DFT results

We ran HSE06 on r²SCAN+rVV10 geometries on In-doped zinc-blende Al₀.₆₇Sc₀.₃₃N (4.17% of cations replaced) (unstressed, disorder represented by a single Al₃₀Sc₁₆In₂N₄₈ quasirandom cell) (remark: not checked against measurements) and found that its energy difference from the wurtzite phase, E − E_wurtzite is 103.5 meV per formula unit.

When the gas-phase dissociative electron attachment e⁻ + WF6(NHMe2) → WF5(NHMe2)⁻ + F is calculated with B2GP-PLYP-D3(BJ)//ωB97X-D3(BJ) (remark: not checked against measurements), the reaction threshold energy from thermochemistry at 0 K is 2.29 eV.

We ran r²SCAN+rVV10//rev-vdW-DF2 on Ti(CH₂)Cl₃(ads) → TiCl₃(ads) + CH₂(ads) on C49-TiSi₂(021) (Si termination, a < c < b) (remark: this method puts whole depositions too far uphill; the surface itself rearranges) and found that its reaction energy at infinite separation of the adsorbed species is -0.44 eV.

When an H atom (of a hydroxyl; nearest O at 0.973 and 2.11 Å; its O has Zn at 2.01 Å (which has 4 O), In at 2.13 Å (6 O), In at 2.63 Å (5 O)) at interstitial H (charge -1; as a hydroxyl; nearest metals In at 2.5 Å, Zn at 2.7 Å, In at 2.7 Å, In at 2.8 Å and In at 3.1 Å) in amorphous In-Ga-Zn oxide (In:Ga:Zn = 3:1:1) is calculated with LAK on r²SCAN geometries (remark: such values missed their lab check, which had only other elements; a learned potential made the glass; it may ionize in a larger cell; metals trap two of the electrons, and in HSE06 such forms are almost never as stable as charge +1; includes a lasting rearrangement of the glass), the quadrupolar coupling C_Q(²H) is 0.276 MHz and the ηQ is 0.10.

When gaseous InCl2(NH3) (name: amminedichloroindium) is calculated with ωB97M-V without VV10//ωB97X-D3(BJ), the total dipole moment is 5.65 D.

When rutile TiO₂ codoped with 1 Al_Ti and 1 F_O per 8 f.u. (lowest-energy arrangement considered, (101) film with in-plane lattice parameters fixed to those of IrO₂, SG P1) is calculated with DD-PBE0 on r²SCAN+rVV10 geometries (remark: not checked against measurements; for one orientation of the dopants), the calculated E_gap is 3.5 eV.

When Ni solute in tungsten disilicide (space group I4/mmm, no. 139) (chemical-potential range limited by precipitation of the pure elements or by vacancies forming spontaneously, without other compounds as competing phases) is calculated with PBEsol on r²SCAN geometries (remark: the same calculation in r2SCAN missed its lab check; may not be converged with the cell's size; this route is in doubt), the equilibrium activation energy Q for diffusion via W vacancies in the W-rich limit, measured from its lowest-energy site is 10.73 eV, the equilibrium Ea for Si-vacancy-assisted diffusion from the ground-state site, W-rich is 2.56 eV, the equilibrium Ea for W-vacancy-assisted diffusion from the ground-state site, Si-rich is 8.20 eV and the equilibrium activation energy Q for diffusion via Si vacancies in the Si-rich limit, measured from its lowest-energy site is 4.05 eV.

We ran r²SCAN+rVV10 on rescaled rev-vdW-DF2 geometries on O in place of one Ru atom in the top plane of the Al/Ru-terminated RuAl(110) surface (O relaxes off the site) (remark: the same calculation in rev-vdW-DF2 missed its lab check on pure metals; the slab may have a lower magnetic state; metastable, as the impurity lies lower away from the site) and found that its substitution energy ΔE_sub (O reservoir: H₂O gas minus H₂, Ru reservoir: solid Ru) is -0.08 eV and its energy of segregation from the corresponding site 4.2 Å deep to this site (negative if favorable) is -2.72 eV.

When an O atom (bonded to 2 In and 1 Ga at 1.92 to 2.13 Å) in amorphous In-Ga-Zn oxide (In:Ga:Zn = 10:1:1) (defect-free, quenched sample 2) is calculated with DFT (r2SCAN) (remark: such values missed their lab check; a learned potential made the glass), the C_Q(¹⁷O) is 4.91 MHz and the ηQ is 0.43.

We ran hybrid DFT (HSE06) on AlB2-type tantalum diboride (space group P6/mmm, no. 191) (r2SCAN-optimized geometry) and found that its areal ballistic conductance for transport normal to the (0001) plane is 1.32 ×10¹⁵ S/m², its areal ballistic conductance for transport normal to the (101̄0) plane is 1.29 ×10¹⁵ S/m², its areal ballistic conductance for transport normal to the (112̄0) plane is 1.31 ×10¹⁵ S/m² and its areal ballistic conductance for transport normal to the (101̄1) plane is 1.30 ×10¹⁵ S/m².

When atomic silicon (one atom) on a freestanding monolayer h-BN nanosheet with a single N-site vacancy (the relaxed defect's two sides differ, and one is called the upper) is calculated with rev-vdW-DF2 on r²SCAN+rVV10 geometries (remark: barely checked against measurements), the binding energy Eb at the lowest-energy site (with respect to the isolated atom, positive for binding) is 4.68 eV and the energy relative to an adatom on the pristine sheet (at its deepest site) is -3.91 eV.

When an isolated system of one neutral fluorine atom and one neutral mercury atom (lowest potential curve found, separated-atom asymptote set to zero) is calculated with scalar-relativistic r²SCAN (remark: not checked against measurements), the E_int at R = 1.2 Å is 30.04 eV, the E_int at R = 1.3 Å is 17.27 eV, the E_int at R = 1.4 Å is 9.315 eV, the E_int at R = 1.5 Å is 4.444 eV, the E_int at R = 1.6 Å is 1.530 eV and the E_int at R = 1.8 Å is -1.071 eV.